First-principles data

formula	system	theory	remark	result
the reaction SiFI3* → SiI3* + F* on Si-terminated hexagonal MoSi2(10-11)	-	optB88-vdW//rev-vdW-DF2	not checked against measurements; the surface itself rearranges; an adsorbate has partly split	reaction energy (each species adsorbed separately) -0.80 eV
hydroxylated α-cristobalite SiO2(101) (4.9 OH/nm², single silanols)	etch step (*O)2TiF2 + HF(g) + H2O(g) → (*O)TiF3 + *OH + H2O(g) (HF breaking the Ti-O back bond, with H2O as the proton's relay; once the site has reacted with 1 HF; Ti in place of the reacting Si atom; the site also has a dative bond to *OH), 1.63 nm² cell	HSE06-D3(BJ)//r2SCAN+rVV10	not checked against measurements; the path runs on past a lower adduct	reaction energy (from the separated reactants to the separated products) -0.34 eV; reaction energy (from the separated reactants to the adsorbed products, before desorption) -0.80 eV; desorption energy of the gaseous product 0.46 eV
elementary step HCN* → CN* + H* over Al/Ir-terminated IrAl(110) with 15.6 Al adatoms per nm²	1.02 nm² cell	RPBE//rev-vdW-DF2	not checked against measurements; the surface itself rearranges	reaction energy (each species adsorbed separately) 0.18 eV
CoCl2* + SiH3* → CoCl* + SiH3Cl* on CoSi2(110) (Co/Si termination)	-	rev-vdW-DF2	this method puts whole depositions too far uphill	reaction energy (each species adsorbed separately) 0.08 eV
loss of one O atom from adsorbed CH3NC(CH3)(O)O to the Cu(111) surface, leaving CH3NC(CH3)O* and O*	-	optB88-vdW//rev-vdW-DF2	not checked against measurements	reaction energy (each species adsorbed separately) -1.18 eV
NH2* + O* → NH* + OH* on Al/Cu-terminated η2-CuAl(001) (b < c < a setting)	-	RPBE//rev-vdW-DF2	not checked against measurements	reaction energy (each species adsorbed separately) 0.76 eV
formation of cyclo[CH2CH2CHCHCH]* and H* from cyclo[CH2CH2CH2CHCH]* on the Pt(111) facet	-	RPBE//rev-vdW-DF2	not checked against measurements	reaction energy (each species adsorbed separately) 0.02 eV
*CH3OH → *CH2OH + *H on CH2CHCH2*-precovered Ir(211), 1.8 CH2CHCH2* nm⁻²	1.09 nm² cell	RPBE//rev-vdW-DF2	not checked against measurements	reaction energy (each species adsorbed separately) -0.59 eV
Si(100)-(2×1) passivated with one F per dimer atom (two per dimer)	etch step (*Si)2(*SiF)CF + F(g) → (*Si)(*SiF)CF2 + *Si• (F• breaking the C-Si back bond, from the C side; C in place of the reacting Si atom), 1.18 nm² cell	RPBE//r2SCAN+rVV10	not checked against measurements	reaction energy (from the separated reactants to the product) -1.78 eV
glassy WO3	reaction W-O + H2 → W-H + H-O of one molecule with one W-O bond, lowest found in a search over such bonds	r2SCAN on r2SCAN+rVV10 geometries	the same calculation in r2SCAN+rVV10 missed its lab check on reaction energies; a learned potential made the glass; its cells are open ones, with large voids; the search is unsure in glasses with a metal; reducing the cations instead may be far more favourable; the attacked bond doesn't fully break	reaction energy (from the free gas and the empty glass, negative if favourable) -0.23 eV
the reaction HCHO* → HCO* + H* on Rh(111) precovered with 9.9 CO per nm²	1.01 nm² cell	r2SCAN+rVV10//rev-vdW-DF2	not checked against measurements; the slab's lower magnetic state isn't used	reaction energy (each species adsorbed separately) -0.37 eV
the reaction SiH3Br* → SiH2Br* + H* on Si-terminated HfSi(210) (axes b < c < a)	-	RPBE//rev-vdW-DF2	not checked against measurements	reaction energy (each species adsorbed separately) 0.06 eV
Ti(CH3)Cl2* → TiCl2* + CH3* on Si/Ti-terminated Ti5Si3(0001)	-	optB88-vdW//rev-vdW-DF2	this method puts whole depositions too far uphill; the program warned about an electronic state	reaction energy (each species adsorbed separately) -0.57 eV
the reaction AlCl4* → AlCl3* + Cl* on Al/Ru-terminated RuAl(110)	-	optB88-vdW//rev-vdW-DF2	this method puts whole depositions too far uphill	reaction energy (each species adsorbed separately) -0.45 eV
glassy Si2N2O	reaction Si-O + CH3OH → Si-OCH3 + H-O of one molecule with one Si-O bond, at one 1.64 Å bond picked as typical, with the attacked Si bonded to 1 O and 3 N, and the leaving O to 2 Si at an angle of 128° to the bond	PBE0-D3(BJ) on r2SCAN+rVV10 geometries	the same calculation in r2SCAN+rVV10 missed its lab check on reaction energies; a learned potential made the glass; other bonds change too; the attacked bond doesn't fully break	reaction energy (from the free gas and the empty glass, negative if favourable) 1.95 eV
glassy LaAlO3	reaction Al-O + H2S → Al-SH + H-O of one molecule with one Al-O bond, at one 1.73 Å bond picked for a low transition state, with the attacked Al bonded to 4 O, and the leaving O to 2 Al and 1 La at angles of 114° and 138° to the bond	r2SCAN+rVV10	this method missed its lab check on reaction energies; a learned potential made the glass; other bonds change too; the search is unsure in glasses with a metal; the attacked bond doesn't fully break; includes a lasting rearrangement of the glass	reaction energy (from the free gas and the empty glass, negative if favourable) 0.21 eV
amorphous Zr2Al2O7	reaction Zr-O + HCl → Zr-Cl + H-O of one molecule with one Zr-O bond, mean over 3 typical bonds	r2SCAN+rVV10	this method missed its lab check on reaction energies; a learned potential made the glass; the search is unsure in glasses with a metal; many such bonds gave no path; at some sites the attacked bond doesn't fully break; at some sites it includes a lasting rearrangement of the glass	reaction energy (from the free gas and the empty glass, negative if favourable) 2.03 eV
the reaction cyclo[C(CHCH2)CCHCHCH]* → cyclo[C(CHCH2)CCCHCH]* + H* on Al-terminated NiAl(100)	-	r2SCAN+rVV10//rev-vdW-DF2	not checked against measurements	reaction energy (each species adsorbed separately) -0.07 eV
AlN(0001)-2x2 (N adatoms, otherwise H-covered)	reaction OH* + H* → H2O(g) (recombinative desorption) at an adatom and the nearest rest atom (N-H and Al-OH), 1.00 nm² cell	RPBE//r2SCAN+rVV10	not checked against measurements; other bonds change too	reaction energy (to the separated products) 3.64 eV; reaction energy (to the adsorbed products, before desorption) 1.65 eV; desorption energy of the gaseous product 1.99 eV
reaction Cu(hfac)2* → Cu(CF3C(O)CC(CF3)O)(hfac)* + H* on Al/Cu-terminated θ-CuAl2(101)	hfac: hexafluoroacetylacetonate	RPBE//rev-vdW-DF2	this method puts whole depositions too far uphill; a bond is so stretched that an adsorbate may be little more than its pieces; the surface itself rearranges	reaction energy (each species adsorbed separately) 0.51 eV
GaN(0001) with F:Ga(top) = 3:4	etch step *GaF2 + HF(g) → *GaF2-F + H (on 1 N) (HF splitting its H-F bond), 1.05 nm² cell	rev-vdW-DF2//r2SCAN+rVV10	not checked against measurements; other bonds change too; the polar slab has an unscreened field; the product isn't quite the equation's	reaction energy (from the separated reactants to the product) -0.10 eV
GaF3(01-12) at its fivefold site	ligand transfer F* + SiCl4 → Cl* + SiFCl3, which hands Cl to a top Ga atom (originally bonded to 5 F; already with 2 Cl in place of as many F), 2.01 nm² cell	rev-vdW-DF2//r2SCAN+rVV10	not checked against measurements; other bonds change too; the ligand ends on another atom	reaction energy (from the separated reactants to the separated products) -0.78 eV; desorption energy of the gaseous product -0.01 eV
SiI3N(CH3)2* → SiI2N(CH3)2* + I* elementary reaction on Si-terminated ZrSi2 ((021) facet, axes c < a < b)	-	RPBE//rev-vdW-DF2	not checked against measurements	reaction energy (each species adsorbed separately) -1.30 eV
pristine (110) facet of rutile-phase SnO2	etch step *Sn + *OH + HBr(g) → *Sn-Br + H2O(g) (HBr turning OH into H2O; once the site has reacted with 1 HBr), 1.29 nm² cell	rev-vdW-DF2//r2SCAN+rVV10	not checked against measurements; sensitive to the slab's thickness	reaction energy (from the separated reactants to the separated products) 0.84 eV; reaction energy (from the separated reactants to the separated products, at the best site found) 0.04 eV; reaction energy (from the separated reactants to the adsorbed products, before desorption) -1.12 eV